DFT results

compound, system, theory, remark, result
bare Ru(0001), "reaction Hf(NMe2)4 → C8H23HfN4* + H* (by C-H scission; Hf(NMe2)4 = tetrakis(dimethylamido)hafnium) at a full inhibitor layer of butanal (bound by butanal → C4H7O* + ½ H2; 3.8 per nm²), 1.57 nm² cell", optB88-vdW//r2SCAN+rVV10, not checked against measurements, "apparent barrier (transition state vs. separated reactants) 0.42 eV; ΔE‡ (from the adsorbed state) 1.36 eV; change in transition-state energy due to the inhibitor (inhibited − uninhibited, most favorable site on each) 3.14 eV"
a-TiO2 (4.1 OH/nm²), "reaction Ru(tmm)(CO)3 → Ru(tmm)(CO)2* + CO (Ru(tmm)(CO)3 = tricarbonyl(trimethylenemethane)ruthenium) at a full inhibitor layer of 3-hexyne (bound by hexyne + H* → C6H11*; 2.7 per nm²), less one molecule per cell,, supercell area of 1.46 nm²", rev-vdW-DF2//r2SCAN+rVV10, not checked against measurements; an unconfirmed saddle; one patch of a glass that a learned potential made, "apparent barrier (transition state vs. separated reactants) 1.10 eV; ΔE‡ (from the adsorbed state) 1.67 eV; change in transition-state energy due to the inhibitor (inhibited − uninhibited, most favorable site on each) 0.04 eV"
clean Cu(111), "reaction HfI4 → HfI4* (between the inhibitors) at a full inhibitor layer of acetylacetone (enol) (bound by Hacac → C5H7O2* + ½ H2; 2.7 per nm²), supercell area of 1.48 nm²", optB88-vdW//r2SCAN+rVV10, "not checked against measurements; the inhibitors move aside, over an unknown barrier; the top may be a constrained point on the way into the layer", apparent barrier (transition state vs. separated reactants) -0.35 eV; ΔE‡ (from the adsorbed state) 0.29 eV
amorphous HfO2 with 6.7 OH per nm², "reaction O-H* + HfCp2Cl2 → O-Hf(C5H5)2Cl* + HCl (HfCp2Cl2 = dichlorobis(cyclopentadienyl)hafnium) at a full inhibitor layer of bis(dimethylamino)dimethylsilane (bound by SiMe2(NMe2)2 + H* → SiC4H12N* + C2H7N; 1.7 per nm²), less one molecule per cell,, 1.19 nm² cell", optB88-vdW//r2SCAN+rVV10, "not checked against measurements; from a constrained structure, not a true saddle; one patch of a glass that a learned potential made", "apparent barrier (transition state vs. separated reactants) -0.05 eV; ΔE‡ (from the adsorbed state) 1.51 eV; change in transition-state energy due to the inhibitor (inhibited − uninhibited, most favorable site on each) 0.63 eV"
hydrogenated amorphous silicon carbonitride (SiCN:H) with 21% H (modelled as Si46N32C26H28), "reaction Si-C + NH3 → Si-NH2 + H-C of one molecule with one Si-C bond, mean over 3 typical bonds", rev-vdW-DF2 on r2SCAN+rVV10 geometries, "barely checked against measurements; the glass is a bond-switching model; this glass's gap and easiest reactions may be those of defects; probably about 0.2 eV too low, to judge by coupled cluster on molecules; many such bonds gave no path; at some sites a higher saddle may lie on the way", saddle-point energy (isolated molecule + pristine glass taken as zero) 2.07 eV
clean W(110), "reaction HfCp(NMe2)3 → C11H22HfN3* + H* (by C-H scission; HfCp(NMe2)3 = (cyclopentadienyl)tris(dimethylamido)hafnium) at a full inhibitor layer of HCOOH (bound by HCOOH → CHO2* + ½ H2; 7.4 per nm²), less one molecule per cell,, supercell area of 1.48 nm²", rev-vdW-DF2//r2SCAN+rVV10, not checked against measurements, "apparent barrier (transition state vs. separated reactants) 0.19 eV; ΔE‡ (from the adsorbed state) 1.05 eV; change in transition-state energy due to the inhibitor (inhibited − uninhibited, most favorable site on each) 2.86 eV"
"Si28B6P4O75 glass (a borophosphosilicate with Si, B and P in the atomic proportions 14:3:2)", "reaction Si-O + NH3 → Si-NH2 + H-O of one molecule with one Si-O bond, at a typical Si–O–Si linkage of 128°, breaking bond 1.64 Å, target Si bonded to 4 O, leaving O to 2 Si", PBE0-D3(BJ) on r2SCAN+rVV10 geometries, "barely checked against measurements; the glass is a bond-switching model; probably about 0.2 eV too low, to judge by coupled cluster on molecules", saddle-point energy (isolated molecule + pristine glass taken as zero) 1.80 eV
a-Si3N4 with 4.3 NH2/nm² and 4.3 NH/nm², "reaction N-H* + HfCl4 → N-HfCl3* + HCl at a full inhibitor layer of benzoic acid (bound by PhCOOH + NH2* → C7H5O2* + NH3; 4.3 per nm²), supercell area of 1.16 nm²", r2SCAN+rVV10, "not checked against measurements; from a constrained structure, not a true saddle; its edge-sharing tetrahedra may be unusually reactive; one patch of a glass that a learned potential made; the slab has a lower form", "apparent barrier (transition state vs. separated reactants) 2.72 eV; ΔE‡ (from the adsorbed state) 3.12 eV; change in transition-state energy due to the inhibitor (inhibited − uninhibited, most favorable site on each) 4.01 eV"
a-SiO2 (4.1 OH/nm²), "reaction O-H* + Hf(NMe2)4 → O-Hf(NMe2)3* + HNMe2 (Hf(NMe2)4 = tetrakis(dimethylamido)hafnium) at a full inhibitor layer of 2,2,6,6-tetramethyl-3,5-heptanedione (enol) (bound by Hthd + OH* → C11H19O2* + H2O; 1.4 per nm²), less one molecule per cell,, supercell area of 1.45 nm²", ωB97M-V//r2SCAN+rVV10, "not checked against measurements; from a constrained structure, not a true saddle; one patch of a glass that a learned potential made; the slab has a lower form", apparent barrier (transition state vs. separated reactants) -1.06 eV; ΔE‡ (from the adsorbed state) 0.25 eV
carbon-doped oxide (SiCOH) with two CH3 for every three Si (amorphous Si27C18O45H54 model), "reaction Si-CH3 + H2 → Si-H + CH4 of one molecule with one Si-CH3 bond, one typical bond, r = 1.83 Å, θ(Si–C–X) = 109°/110°/113°, nearest neighbors of attacked Si: 3 O and 1 C, of leaving C: 3 H and 1 Si", r2SCAN on r2SCAN+rVV10 geometries, "barely checked against measurements; the glass is a bond-switching model; other bonds change too; probably about 0.2 eV too low, to judge by coupled cluster on molecules", saddle-point energy (isolated molecule + pristine glass taken as zero) 3.07 eV; reaction barrier measured from the molecule's most stable state beside the bond 3.10 eV
hydrogenated amorphous silicon carbonitride (SiCN:H) with 39% H (modelled as Si36N22C28H54), "reaction Si-N + H2S → Si-SH + H-N of one molecule with one Si-N bond, at one 1.77 Å bond picked for a low transition state, with the attacked Si bonded to 2 N and 2 C, and the leaving N to 1 H and 2 Si at angles of 116° and 118° to the bond", r2SCAN on r2SCAN+rVV10 geometries, "barely checked against measurements; the glass is a bond-switching model; probably about 0.2 eV too low, to judge by coupled cluster on molecules; the highest of 2 saddles; the attacked bond doesn't fully break; a higher saddle may lie on the way", saddle-point energy (isolated molecule + pristine glass taken as zero) 0.44 eV; reaction barrier measured from the molecule's most stable state beside the bond 0.60 eV
amorphous phase of Ta2O5, "reaction Ta-O + H2O → Ta-OH + H-O of one molecule with one Ta-O bond, lowest obtained in a survey of bonds of the same type", r2SCAN+rVV10, "barely checked against measurements; a learned potential made the glass; probably about 0.2 eV too low, to judge by coupled cluster on molecules; the search is unsure in glasses with a metal; the attacked bond doesn't fully break", saddle-point energy (isolated molecule + pristine glass taken as zero) -0.46 eV
clean Mo(110), "reaction MoOCl4 → MoOCl3* + Cl* at a full inhibitor layer of aniline (bound by aniline → C6H6N* + ½ H2; 2.6 per nm²), supercell area of 1.54 nm²", optB88-vdW//r2SCAN+rVV10, "not checked against measurements; the inhibitors move aside, over an unknown barrier; the top may be a constrained point on the way into the layer", apparent barrier (transition state vs. separated reactants) 0.12 eV
clean Co(0001), "reaction Ru(tmm)(CO)3 → C7H5O3Ru* + H* (by C-H scission; Ru(tmm)(CO)3 = tricarbonyl(trimethylenemethane)ruthenium) at a full inhibitor layer of 3-hexyne (bound by hexyne → C6H9* + ½ H2; 3.4 per nm²), less one molecule per cell,, supercell area of 1.47 nm²", rev-vdW-DF2//r2SCAN+rVV10, not checked against measurements; an unconfirmed saddle; the reference layer relaxed to a lower form, "apparent barrier (transition state vs. separated reactants) 0.20 eV; ΔE‡ (from the adsorbed state) 0.94 eV; change in transition-state energy due to the inhibitor (inhibited − uninhibited, most favorable site on each) 2.39 eV"
amorphous Al2O3 with 7.2 OH per nm², "reaction [C6H6N]* + Mo(cht)(CO)3 → [C6H6N]Mo(cht)(CO)2* + CO (Mo(cht)(CO)3 = tricarbonyl(cycloheptatriene)molybdenum) at a full inhibitor layer of aniline (bound by aniline + OH* → C6H6N* + H2O; 4.5 per nm²), less one molecule per cell,, 1.11 nm² cell", ωB97M-V//r2SCAN+rVV10, "not checked against measurements; a spectator ligand has slipped on or left its metal; from a constrained structure, not a true saddle; one patch of a glass that a learned potential made; the slab has a lower form", apparent barrier (transition state vs. separated reactants) 1.22 eV; ΔE‡ (from the adsorbed state) 2.01 eV
amorphous SiOCN with 11 at.% H (Si40O40N18C10H14 model), "reaction Si-N + H2 → Si-H + H-N of one molecule with one Si-N bond, at one 1.73 Å bond chosen for a low-energy saddle point, where the attacked Si has 2 O, 1 N and 1 C neighbours and the leaving N has 3 Si, its other bonds lying at 107° and 135° to this one", PBE0-D3(BJ) on r2SCAN+rVV10 geometries, "barely checked against measurements; the glass is a bond-switching model; probably about 0.2 eV too low, to judge by coupled cluster on molecules; the highest of 2 saddles; the attacked bond doesn't fully break", saddle-point energy (isolated molecule + pristine glass taken as zero) 1.89 eV; reaction barrier measured from the molecule's most stable state beside the bond 2.04 eV